Simulation summary

Ga3AlPAs3 (space group Pmm2), Si substituting for Al, 1 in 4 | r²SCAN | energy of substitution 2.28 eV
RuCd₂C₆N₆ (space group P3̄1m), As substituting for N (AsN), substitution level 1/18 | r²SCAN (remark: doubtful: the cell isn't fully relaxed) | energy of substitution 3.29 eV
In₅P₂AsSb₂ (space group F222), Zn substituting for In (ZnIn) (next to 4 Sb), substitution level 1/15 | r²SCAN+rVV10 | energy of substitution 0.34 eV
Ti₂Fe₃Sb₂ (space group R3m), Bi substituting for Sb (BiSb) (13-fold site), substitution level 1/8 | r²SCAN+rVV10 | energy of substitution 1.64 eV
ordered Ba₀.₂₅Ca₀.₇₅Al₂ (space group P3m1), Ti substituting for Ca (TiCa) (next to 12 Al, 3 Ba and 1 Ca), substitution level 1/9 | vdW-DF-cx (remark: doubtful: it includes the strain energy of another functional's geometry) | energy of substitution 1.47 eV
NbNiB (space group P-62m), Hf substituting for Nb, 1 in 9 | HSE06 (remark: doubtful: it includes the strain energy of another functional's geometry) | energy of substitution -0.05 eV
MgZnAl₄O₈ (space group R3m), N substituting for O (NO) (next to 2 Al, 1 Mg and 1 Zn), substitution level 1/16 | HSE06 (remark: doubtful: it includes the strain energy of another functional's geometry) | energy of substitution 5.71 eV
VMnIr₂ (space group P4/mmm), Rh substituting for Ir (Rh_{Ir}), substitution level 1/16 | PBEsol (remark: doubtful) | energy of substitution 0.20 eV
TaMoN (space group P4/nmm), Ca substituting for Ta (CaTa), substitution level 1/8 | SevenNet-l3i5 (machine-learned potential) | energy of substitution 0.95 eV
PdHgRh2O6 (space group Cmmm), S substituting for O (2-fold site), 1 in 18 | SevenNet-l3i5 (machine-learned potential) | energy of substitution 1.55 eV
Ga₇Te₁₀ (space group R32), Fe substituting for Te (FeTe) (site 1 of 5), substitution level 1/20 | r²SCAN (remark: doubtful: it includes the strain energy of another functional's geometry) | energy of substitution 3.80 eV
Ca₂PtAu (space group Fm3̄m), Zr substituting for Ca (ZrCa), substitution level 1/16 | MS0 (remark: doubtful: it includes the strain energy of another functional's geometry) | energy of substitution -0.38 eV
V₇Rh (space group I4/mmm), Mo substituting for vanadium (Mo_{V}) (next to 1 Rh and 13 V), substitution level 1/28 | HSE06 (remark: doubtful: it includes the strain energy of another functional's geometry) | energy of substitution -0.09 eV
ordered La₄Ge₂.₅Sn₀.₅ (space group I4̄), Si substituting for Ge (SiGe) (site 1 of 2), substitution level 1/10 | SOGGA (remark: doubtful: it includes the strain energy of another functional's geometry) | energy of substitution 0.40 eV
SrRuO3 (space group I4/mcm), Hf substituting for Sr, 1 in 8 | PBEsol (remark: doubtful) | energy of substitution -0.48 eV
La₈Bi₃Te₄Se (space group R3̄m), W substituting for Bi (WBi), substitution level 1/6 | BEEF-vdW (remark: doubtful: it includes the strain energy of another functional's geometry) | energy of substitution 4.44 eV
Ti₂IrRhCo₂Al₂ (space group P4̄m2), Cu substituting for Co (CuCo) (site 1 of 2), substitution level 1/8 | BEEF-vdW (remark: doubtful: it includes the strain energy of another functional's geometry) | energy of substitution 0.60 eV
Sc₂RuNi (space group Fm3̄m), Zr substituting for Sc (ZrSc), substitution level 1/16 | r²SCAN+SOC | energy of substitution -0.02 eV
Mg₂Ga (space group P6₃/mmc), Ca substituting for Mg (CaMg), substitution level 1/36 | MS0 (remark: doubtful: it includes the strain energy of another functional's geometry) | energy of substitution -1.19 eV
GeS2 (space group P42/nmc), Te substituting for S, 1 in 16 | optPBE-vdW | energy of substitution 0.95 eV
ordered Mg₀.₂₅Cd₀.₇₅Se (space group P4̄3m), Bi substituting for Se (BiSe), substitution level 1/16 | r²SCAN | energy of substitution 3.25 eV
In4Al3P2As5 (space group P1), Si substituting for As (site 2 of 5), 1 in 10 | PET-MAD-S 1.6 (machine-learned potential) | energy of substitution 1.69 eV
La₃BiO₆ (space group R3̄), Lu substituting for La (LuLa), substitution level 1/12 | optB88-vdW (remark: doubtful: it includes the strain energy of another functional's geometry) | energy of substitution -0.11 eV
Heusler ScCu2Ga (space group Fm-3m), Hf substituting for Sc, 1 in 8 | r²SCAN | energy of substitution 0.29 eV
ordered Si₀.₅Sn₀.₅ (space group Pmna), Ga substituting for Sn (GaSn), substitution level 1/16 | r²SCAN | energy of substitution -0.45 eV
HgTeO₃ (space group P1̄), Ga substituting for Hg (GaHg) (5-fold site), substitution level 1/8 | PBEsol (remark: doubtful: two programs disagree under PBEsol) | energy of substitution -1.91 eV
Mg2Zn5O7 (space group C2/m), Ga substituting for Zn (site 1 of 3), 1 in 15 | HSE06 (remark: doubtful: it includes the strain energy of another functional's geometry) | energy of substitution 1.03 eV
Ti₅Se₄ (space group I4/m), Ta substituting for Ti (TaTi) (12-fold site), substitution level 1/15 | SevenNet-0 (machine-learned potential) | energy of substitution 0.69 eV
Zr₃GeO₈ (space group I4̄2m), La substituting for Zr (LaZr) (8-fold site), substitution level 1/12 | PET-OMat-S (machine-learned potential) | energy of substitution 1.98 eV
MgLaPtGe2 (space group I-4m2), Co substituting for Pt, 1 in 5 | r²SCAN+rVV10 | energy of substitution 1.99 eV
Y2IrSi2 (space group C2/m), Ni substituting for Si (next to 1 Ir, 1 Si and 7 Y), 1 in 12 | r²SCAN+rVV10 | energy of substitution 1.37 eV
BaMnRhP₂ (space group I4̄m2), Re substituting for Mn (ReMn), substitution level 1/5 | r²SCAN | energy of substitution -0.16 eV